First-principles data

At the optB88-vdW//rev-vdW-DF2 level, the surface reaction CCCHCHCHCHCHO_ads → CCCHCHCHCHCO_ads + H_ads on single-crystal Cu(111) (remark: not checked against measurements) shows a reaction energy (each species adsorbed separately) of 0.51 eV.

At the ωB97X-D3(BJ) level, the Si(OCH$_3$)$_3$(CH$_2$CHCH$_3$)···Si(OH)(OSiH$_3$)$_3$ product complex formed from Si(OCH$_3$)$_3$(CH$_2$CH$_2$CH$_3$) and Si(O)(OSiH$_3$)$_3$ in the gas phase (doublet; second reactant: a molecular model of a non-bridging oxygen, which is an Si-O radical; surface modeled: silica) shows a C-H distance (bond that the reaction breaks) of 3.79 Å, a C-H Mayer bond order (bond that the reaction breaks) of 0.00, a O-H distance (bond that the reaction forms) of 0.98 Å and a O-H Mayer bond order (bond that the reaction forms) of 0.91.

According to CCSD(T)//ωB97X-D3(BJ), the reaction IrH(CO)$_3$(g) → Ir(CO)$_3$(g) + H(g) (remark: not checked against measurements) has a bond dissociation energy at 0 K of 3.40 eV.

According to HSE06 at r²SCAN's lattice, nitrogen replacing oxygen next to hydrogen in an interstitial position ($\mathrm{N_{O}}$–$\mathrm{H_{i}}$) in anatase (TiO$_2$) (charge 0, Cs symmetry, local vibrational mode: the 2nd highest of 2, a bend or wag of H across its bond to N) (remark: may lie within the host's longitudinal optical band) has a harmonic wavenumber of 943 cm-1.